First-principles data

| Formula | Space group | Case | Theory | Remark | Result |
|---|---|---|---|---|---|
| an adatom of Al on free-standing monolayer GaSe | - | - | HSE06 | such sites, shapes and spins missed their lab check | net spin magnetic moment (q = +2) 1 μB; nearest-neighbor Al–Se distance in charge state +2 2.52 Å; perpendicular height of the Al atom above the sheet's outermost atomic plane for q = +2 1.30 Å; Bader charge on Al (q = +2) 1.48 e; net spin magnetic moment (q = +1) 0.0 μB; nearest-neighbor Al–Se distance in charge state +1 2.94 Å |
| gas-phase dissociative electron attachment e⁻ + AlMe(NHtBu) → AlMe + NHtBu⁻ | - | - | r2SCAN-D4//ωB97X-D3(BJ) | not checked against measurements | thermochemical threshold at 0 K 2.22 eV |
| Ir (iridium) | Fm-3m | unsupported 1.09-nm-thick nanosheet with (110) faces, made, at 300 K, for charge transport in the [1-10] direction in a slab of 8 atomic planes | RPBE on rescaled r2SCAN geometries | not checked against measurements; a lower magnetic state may have been missed; functionals differ widely on its moments | conductance per unit width in the ballistic limit (Fermi energy shifted by -0.2 eV) 18.7 G₀/nm; conductance per unit width in the ballistic limit (Fermi energy shifted by -0.1 eV) 20.0 G₀/nm; conductance per unit width in the ballistic limit (Fermi energy shifted by +0.1 eV) 23.1 G₀/nm; conductance per unit width in the ballistic limit (Fermi energy shifted by +0.2 eV) 24.4 G₀/nm |
| Al3Ru2 | I4/mmm | Ti_{Ru} | RPBE | not checked against measurements | formation energy relative to the most stable Ti site in the extreme Ru-rich limit, where a native defect has zero formation energy 3.48 eV; formation energy relative to the most stable Ti site in the extreme Al-rich limit, where a native defect has zero formation energy 0.02 eV; formation energy above that of the most favorable Ti site, for chemical potentials at the middle of their allowed range 1.75 eV |